hydrolytic Si–N scission mediated by aqueous H₃PO₄ in a Si(NH₂)(OH)₂-NHSiH₃ cluster representing silicon nitride, plus 3 explicit H2O, etchant conc. 1 M, proceeding associatively by r2SCAN-D4/SMD//B3LYP-D4 (remark: this method missed its lab check) → relative Gibbs energy of the pre-reactive complex (25 °C, separated reactants as zero) -23.1 kJ mol⁻¹, first transition-state free energy referenced to the reactants at infinite separation (silicon–oxygen bond formation, 25 °C) 9.4 kJ mol⁻¹, Gibbs energy change from the separated reactants to the first intermediate (adduct) at 25 °C -15.2 kJ mol⁻¹, G_rel of the 2nd TS (H transfer, 25 °C, reference: reactants at infinite separation) -5.2 kJ mol⁻¹, Gibbs free energy change from the separated reactants to the second intermediate, an adduct, at 25 °C -6.8 kJ mol⁻¹, Gibbs free energy of TS3 (H transfer) relative to the separated reactants at 25 °C -7.6 kJ mol⁻¹
the aqueous cleavage of the Si-Si bond of Si(OH)3-SiH3 (a cluster model of silicon) by HF with HCl, 3 further explicit waters, etchant at 1 mol/L, its parts already together, associative path by r2SCAN-D4/SMD//B3LYP-D4 (remark: this method missed its lab check) → relative Gibbs energy of the pre-reactive complex (25 °C, separated reactants as zero) 12.4 kJ mol⁻¹, ΔG‡(TS1) vs. separated reactants (Si–F formation + H transfer, 25 °C) 59.7 kJ mol⁻¹, ΔG of the adduct intermediate with respect to the separate reactants at 25 °C 39.3 kJ mol⁻¹, TS2 free energy relative to the sum of the isolated reactants (Si-Si breaking, transfer of 2 H, T = 25 °C) 92.6 kJ mol⁻¹, free energy of the product complex with respect to the isolated reactants at 25 °C -111.9 kJ mol⁻¹
the aqueous oxidation of the Si-Si bond of SiH2(OH)-SiH2SiH3 (a cluster model of silicon) by peracetic acid, 3 further explicit waters, etchant at 1 mol/L, multistep oxidation by ωB97M-V/SMD//B3LYP-D4 (remark: this method missed its lab check) → relative Gibbs energy of the pre-reactive complex (25 °C, separated reactants as zero) 18.4 kJ mol⁻¹, G(TS1) − ΣG(isolated reactants) at 25 °C (Si–O bond formation and 3 H transfers) 74.0 kJ mol⁻¹, ΔG of the adduct intermediate with respect to the separate reactants at 25 °C 70.6 kJ mol⁻¹, ΔG‡ of TS2 measured from the separated reactants at 25 °C (Si–O formation with Si–Si and O–O scission) 85.3 kJ mol⁻¹, free energy of the product complex with respect to the isolated reactants at 25 °C -512.6 kJ mol⁻¹
the aqueous cleavage of the Hf-O bond of Hf(OH)3-OAl(OH)2(H2O) (a cluster model of doped or mixed HfO2) by OH⁻, 3 further explicit waters, etchant at 1 mol/L, hydrolysis by ωB97M-V/SMD//B3LYP-D4 (remark: this method missed its lab check; includes the metal's uptake of water; the metal may hold too few waters; forms with a further bridge, which can be much lower, were left out) → relative Gibbs energy of the pre-reactive complex (25 °C, separated reactants as zero) -111.8 kJ mol⁻¹, activation free energy ΔG‡ for breaking the Hf-O bond at 25 °C (referenced to infinitely separated reactants) -65.3 kJ mol⁻¹, free energy of the product complex with respect to the isolated reactants at 25 °C -104.2 kJ mol⁻¹
aqueous oxidation of the Si-Si bond of SiH2-SiH2 in the ring SiH2(SiH2)4 (a cluster model of amorphous silicon) by HO2⁻, stepwise oxidative pathway, 1 M etchant, 3 added explicit waters by LC-ωPBE-D3(BJ)/SMD//B3LYP-D4 (remark: this method missed its lab check) → relative Gibbs energy of the pre-reactive complex (25 °C, separated reactants as zero) 20.3 kJ mol⁻¹, first transition-state free energy referenced to the reactants at infinite separation (silicon–oxygen bond formation, 25 °C) 32.6 kJ mol⁻¹, ΔG of the adduct intermediate with respect to the separate reactants at 25 °C 20.6 kJ mol⁻¹, Gibbs free energy of TS2 (Si–O formation, Si–Si and O–O cleavage, H transfer) relative to the separated reactants at 25 °C 79.9 kJ mol⁻¹, free energy of the product complex with respect to the isolated reactants at 25 °C -485.6 kJ mol⁻¹
the aqueous cleavage of the Si-O bond of Si(OH)F2-OH by HF with H3O⁺, 3 further explicit waters, etchant at 1 mol/L, its parts already together, associative path by DLPNO-CCSD(T)/CBS//B3LYP-D4 plus ωB97M-V/SMD solvation (remark: this method missed its lab check) → relative Gibbs energy of the pre-reactive complex (25 °C, separated reactants as zero) 34.0 kJ mol⁻¹, first transition-state free energy referenced to the reactants at infinite separation (silicon–fluorine bond formation, 25 °C) 51.2 kJ mol⁻¹, Gibbs energy change from the separated reactants to the first intermediate (adduct) at 25 °C 20.3 kJ mol⁻¹, G_rel of the 2nd TS (H transfer, 25 °C, reference: reactants at infinite separation) 22.6 kJ mol⁻¹, Gibbs free energy change from the separated reactants to the second intermediate, an adduct, at 25 °C 6.6 kJ mol⁻¹, Gibbs free energy change from the isolated reactants to transition state 3 (silicon–oxygen bond scission) at 25 °C 21.3 kJ mol⁻¹
aqueous-phase acidic hydrolysis of the silicon–nitrogen bond by H₃O⁺ in silicon nitride modeled as the Si(NH₂)₂F-NHSiH₃ cluster, 1 further explicit water, etchant at 1 mol/L, associative path by PBE0-D3(BJ)/SMD//B3LYP-D4 (remark: this method missed its lab check; with so few waters the separated reactants lie too high, so the etchant seems too reactive) → relative Gibbs energy of the pre-reactive complex (25 °C, separated reactants as zero) -26.0 kJ mol⁻¹, first transition-state free energy referenced to the reactants at infinite separation (silicon–oxygen bond formation, 25 °C) -12.6 kJ mol⁻¹, Gibbs energy change from the separated reactants to the first intermediate (adduct) at 25 °C -33.8 kJ mol⁻¹, free energy of the second transition state (2 hydrogen transfers) with respect to the isolated reactants at 25 °C -12.1 kJ mol⁻¹, Gibbs free energy change from the separated reactants to the second intermediate, an adduct, at 25 °C -94.1 kJ mol⁻¹, relative Gibbs energy of TS3 at 25 °C (Si-O bond formation and H transfer, separated reactants = 0) -22.7 kJ mol⁻¹
hydrolytic Ti–N bond cleavage with H₃O⁺ in acidic aqueous solution (oxidised titanium nitride surface modelled as a Ti(OH)₃-NHTi(OH)₃ cluster), hydrolysis in 1 M etchant with 3 extra explicit solvent waters by ωB97M-V/SMD//B3LYP-D4 (remark: this method missed its lab check; includes the metal's uptake of water; the metal may hold too few waters; forms with a further bridge, which can be much lower, were left out) → relative Gibbs energy of the pre-reactive complex (25 °C, separated reactants as zero) -35.8 kJ mol⁻¹, activation free energy ΔG‡ for breaking the Ti-N bond at 25 °C (referenced to infinitely separated reactants) -11.5 kJ mol⁻¹, free energy of the product complex with respect to the isolated reactants at 25 °C -83.3 kJ mol⁻¹
aqueous cleavage of the Si-O bond of Si(OH)2-O in the ring Si(OH)2O(Si(OH)2O)3 (a cluster model of SiO2) by water (helped by H3PO4), plus 3 explicit H2O, etchant conc. 1 M, proceeding associatively by PBE0-D3(BJ)/SMD//B3LYP-D4 (remark: this method missed its lab check) → relative Gibbs energy of the pre-reactive complex (25 °C, separated reactants as zero) -30.9 kJ mol⁻¹, first transition-state free energy referenced to the reactants at infinite separation (silicon–oxygen bond formation, 25 °C) 51.1 kJ mol⁻¹, ΔG of the adduct intermediate with respect to the separate reactants at 25 °C 22.7 kJ mol⁻¹, free energy at 25 °C of the transition state TS2 for Si–O cleavage with 3-fold H transfer relative to the reactants at infinite separation 55.0 kJ mol⁻¹, free energy of the product complex with respect to the isolated reactants at 25 °C 10.3 kJ mol⁻¹
aqueous Si(CH₂SiH₃)(OH)₂-NHSiH₃ + F⁻ reaction (Si–N cleavage, SiCN cluster model), plus 3 explicit H2O, etchant conc. 1 M, proceeding associatively by PBE0-D3(BJ)/SMD//B3LYP-D4 (remark: this method missed its lab check) → relative Gibbs energy of the pre-reactive complex (25 °C, separated reactants as zero) 15.6 kJ mol⁻¹, first transition-state free energy referenced to the reactants at infinite separation (silicon–fluorine bond formation, 25 °C) 54.9 kJ mol⁻¹, Gibbs energy change from the separated reactants to the first intermediate (adduct) at 25 °C 46.1 kJ mol⁻¹, G_rel of the 2nd TS (H transfer, 25 °C, reference: reactants at infinite separation) 77.0 kJ mol⁻¹, Gibbs free energy change from the separated reactants to the second intermediate, an adduct, at 25 °C 66.6 kJ mol⁻¹, free energy of the product complex with respect to the isolated reactants at 25 °C 3.7 kJ mol⁻¹
the aqueous cleavage of the Ge-Si bond of Ge(OSiH3)3-SiH3 (a cluster model of SiGe under its native oxide) by water, 3 further explicit waters, in pure water, direct path with no adduct by ωB97M-V/C-PCM//B3LYP-D4 (remark: this method missed its lab check) → relative Gibbs energy of the pre-reactive complex (25 °C, separated reactants as zero) 30.1 kJ mol⁻¹, ΔG‡ relative to separated reactants (Ge-O forming, Ge-Si breaking, H transfer, 25 °C) 192.7 kJ mol⁻¹, free energy of the product complex with respect to the isolated reactants at 25 °C 16.3 kJ mol⁻¹
aqueous Si(OH)₃-OSiH₃ + F⁻ reaction (Si–O cleavage, SiO₂ cluster model), plus 6 explicit H2O, etchant conc. 1 M, proceeding associatively by ωB97M-V/SMD//B3LYP-D4 (remark: this method missed its lab check) → relative Gibbs energy of the pre-reactive complex (25 °C, separated reactants as zero) 2.3 kJ mol⁻¹, first transition-state free energy referenced to the reactants at infinite separation (silicon–fluorine bond formation, 25 °C) 32.3 kJ mol⁻¹, ΔG of the adduct intermediate with respect to the separate reactants at 25 °C 11.8 kJ mol⁻¹, relative free energy of TS2 at 25 °C (Si-O cleavage, separated reactants taken as zero) 56.9 kJ mol⁻¹, free energy of the product complex with respect to the isolated reactants at 25 °C 19.5 kJ mol⁻¹